Calculated properties

* CHCHCHCHCHC(ads) → CHCHCH(ads) + CHCHC(ads) on mixed-terminated (N/Ti) TiN(100): harmonic transition-state theory on r2SCAN+rVV10//rev-vdW-DF2 (remark: the same calculation in rev-vdW-DF2 missed its lab check on barriers; the saddle has no imaginary mode on a rigid slab) 200 °C forward rate constant, log10(k/s⁻¹) -6.6, 300 °C forward rate constant, log10(k/s⁻¹) -3.3, 400 °C forward rate constant, log10(k/s⁻¹) -0.9, log10 of the reverse rate constant in s⁻¹ at 300 °C, per site at unit coverages 5.7
* amorphous indium zinc oxide with an atomic In:Zn ratio of 1:1, O atom (neighbours Zn at 1.96 Å (which has 4 O), Zn at 2.02 Å (4 O), In at 2.26 Å (5 O), In at 2.27 Å (6 O); 2.52 Å from the defect) at an O vacancy (charge +2; the missing O was bonded to 2 In and 1 Zn; nearest metals In at 2.1 Å, Zn at 2.2 Å, In at 2.3 Å, Zn at 2.9 Å and In at 2.9 Å): HSE06 on r2SCAN geometries (remark: such values missed their lab check; a learned potential made the glass) ¹⁷O quadrupole coupling C_Q (eQV_zz/h) -3.02 MHz, asymmetry parameter η of the electric field gradient tensor 0.38